With rev-vdW-DF2, we obtain for the reaction Ni(Cp)* → Ni* + (Cp)* on Ni(111) (remark: this method puts whole depositions too far uphill) a reaction energy E<sub>rxn</sub>, non-interacting separate adsorbates of 0.13 eV.
With optB88-vdW//r2SCAN+rVV10, we obtain for the reaction [C4H12NSi]* + Ru(tmm)(CO)3 → [C4H12NSi]Ru(tmm)(CO)2* + CO (Ru(tmm)(CO)3 = tricarbonyl(trimethylenemethane)ruthenium) at a full inhibitor layer of bis(dimethylamino)dimethylsilane (bound by SiMe2(NMe2)2 + H* → SiC4H12N* + C2H7N; 1.8 per nm²) on amorphous Al<sub>2</sub>O<sub>3</sub> with 7.2 OH/nm² (slab cell with a surface area of 1.11 nm²) (remark: not checked against measurements; one patch of a glass that a learned potential made; the slab has a lower form) a reaction energy to the adsorbed products, relative to the separated reactants of 0.80 eV and a reaction energy from the separated reactants to the separated products of 0.80 eV.
Calculations on the reaction O-H* + Hf(NEtMe)4 → O-Hf(NEtMe)3* + HNEtMe (first ligand exchange) on germanium (100)-(2×1) surface passivated with one OH and one H per dimer, OH groups in a line on one side of the dimer row (lateral cell area of 1.28 nm²) with RPBE//r2SCAN+rVV10 (remark: not checked against measurements) yield a reaction energy from separated reactants to separated products of -0.81 eV, an overall reaction energy at the best site found, separated reactants to separated products of -0.66 eV, a reaction energy to the adsorbed product state, referenced to the separated reactants, before desorption of 0.23 eV and an energy required to desorb the gaseous product of -1.03 eV.
With r2SCAN+rVV10, we obtain for the reaction In (second layer) + Si (top layer) → In (top layer) + Si (second layer) (direct exchange between the top two layers; the two bonded atoms swap places directly, with no adatom or vacancy to help) on clean Si(001)-(2×1) surface (lateral cell area of 2.36 nm²) (remark: not checked against measurements; the surface rearranged as it relaxed) a reaction energy ΔE of -0.67 eV.
With r2SCAN+rVV10//rev-vdW-DF2, we obtain for the reaction CH3NH2* → CH2NH2* + H* on Si-terminated ZrSi2(021) (axes c < a < b) (remark: not checked against measurements) a reaction energy E<sub>rxn</sub>, non-interacting separate adsorbates of -0.81 eV.
Calculations on C–C bond cleavage in C2* to give 2 C* on Co(0001) with RPBE//rev-vdW-DF2 (remark: not checked against measurements) yield a reaction energy E<sub>rxn</sub>, non-interacting separate adsorbates of 0.58 eV.
With RPBE//rev-vdW-DF2, we obtain for the reaction SiF* → F* + Si* on Ru(0001) (remark: not checked against measurements) a reaction energy E<sub>rxn</sub>, non-interacting separate adsorbates of 1.46 eV.
With RPBE//rev-vdW-DF2, we obtain for the elementary step O<sub>2</sub>* → 2O* on Ir(111) with an O precoverage of 9.7 × 10¹⁴ atoms/cm² (lateral cell area: 1.03 nm²) (remark: not checked against measurements; the layer rearranges into a higher form than its reference, and a lower one may exist; the search may have missed a lower arrangement of the layer) a reaction energy E<sub>rxn</sub>, non-interacting separate adsorbates of -0.81 eV.